First-principles data

[r2SCAN+rVV10] CsAgScCl6 (C2): electron effective mass for density of states calculations = 5.5 m_e, N_c at 300 K = 3.3e+20 per cm³, separation between the lowest conduction band and the next one of the same spin = 3.03 eV, E_CBM(opposite spin) − E_CBM = 3.12 eV, m_h* = 5.9 m_e, m_h* (DOS) = 3.8 m_e
[r2SCAN] Mg6Pt5Ga (Immm): imaginary part of the interband dielectric function at 0.5 eV = 90, imaginary part of the interband dielectric function at 0.75 eV = 51, imaginary part of the interband dielectric function at 1 eV = 34, imaginary part of the interband dielectric function at 1.25 eV = 23, imaginary part of the interband dielectric function at 1.5 eV = 18, imaginary part of the interband dielectric function at 2 eV = 14
[HSE06] FeNa4O3 (No. 9): computed min. direct gap = 2.58 eV
[r2SCAN+rVV10] BaPtAuSb2 (P21/m): ρ × λ (worst axis) = 41.1 ×10⁻¹⁶ Ω m²
[r2SCAN+rVV10] HfBa2S4 (No. 11): bulk modulus K = 32 GPa
[r2SCAN+rVV10] CdNaCsCl4 (No. 11): conduction-band effective mass = 0.54 m_e
[r2SCAN] AlIn3La3Ge2 (No. 189): absorptive part ε_2 of the interband dielectric function averaged from 800 to 2500 nm = 49
[r2SCAN] Zn4La5Sr (No. 123): ρ × λ (worst axis) = 265 ×10⁻¹⁶ Ω m², spin polarization P of the electric current = 0.0 %
[r2SCAN] IrRhZr4 (No. 97): absorptive part ε_2 of the interband dielectric function averaged from 800 to 2500 nm = 50
[r2SCAN] Ga3RuMg2 (No. 194): volume-normalized absorption cross section of a small nanosphere in water (400–700 nm) = 13 μm²/μm³, volume-normalized absorption cross section of a small nanosphere in water (700–1350 nm) = 4.8 μm²/μm³
[HSE06] NpRhCdO6 (No. 163): computed energy gap = 1.29 eV
[r2SCAN] OsNaK3O6 (No. 167): conduction-band effective mass = 4.00 m_e
[r2SCAN] Ni3Ta2Ge (No. 194): volume magnetization μ_0M = 0.44 T, spin polarisation at the Fermi level = -3 %
[r2SCAN] HfMgSb (No. 129): Hf 5d contribution to N(E_F) in states per eV per Hf atom = 0.57, Sb 5s contribution to N(E_F) in states per eV per Sb atom = 0.002, Sb 5p contribution to N(E_F) in states per eV per Sb atom = 0.061
[r2SCAN+rVV10 shifted to the HSE06 gap] TmPbCsBr6 (No. 149) (remark: 4f levels left out): direct optical absorption onset E_onset at 1 μm⁻¹ = 4.94 eV, computed E_onset − E_g = 0.01 eV, direct optical absorption onset E_onset at 10 μm⁻¹ = 5.04 eV, 589 nm absorption coefficient due to k-conserving transitions = 0.00 per μm, theoretical maximum power conversion efficiency of a 0.5 μm thick solar cell from direct absorption = 0.0 %
[r2SCAN+rVV10] Ag2NaKI4 (No. 23): ΔH_f = -0.86 eV/atom
[r2SCAN] RhFeTi6 (No. 139): V/N = 15.6 A^3/atom
[r2SCAN+rVV10] KSe2I4 (P1): Se–Se nearest-neighbor distance = 2.31 Å, I–I nearest-neighbor distance = 2.84 Å, NN K–I separation = 3.42 Å, NN K–Se separation = 3.44 Å
[r2SCAN] PtLa2Ge3 (No. 69): mean La Bader volume = 22.6 Å^3, mean Pt Bader volume = 26.9 Å^3, mean Ge Bader volume = 22.5 Å^3
[r2SCAN+rVV10] CaBaTl2I6 (No. 146): V/N = 46.5 A^3/atom
[r2SCAN] scheelite-type TcAgO4 (No. 88): C16 = 0.9 GPa
[r2SCAN] PtLaGe3 (No. 10): electronic density of states at the Fermi level N(E_F) = 0.29 per eV per atom
[r2SCAN+rVV10 shifted to the HSE06 gap] C15H19CuN3O2 (No. 2): refractive index at 589 nm in a direction 31° from the a axis = 1.60, index of refraction at 589 nm for light polarized 5° from the c-axis = 1.98, index of refraction at 589 nm along a principal axis tilted 34° from b = 2.06
[r2SCAN] Cu7Pd (No. 225) (remark: metallic, and in good metals electrons carry most of the heat): electronic thermal conductivity from the Wiedemann–Franz law at 300 K = 300 W/m·K, ratio of bulk modulus to shear modulus = 2.72, v_l = 5.08 km s⁻¹, S-wave velocity V_S = 2.53 km s⁻¹, mean sound velocity v_m = 2.83 km s⁻¹, T_Debye = 369 K, theoretical minimum κ_L = 1.1 W/m·K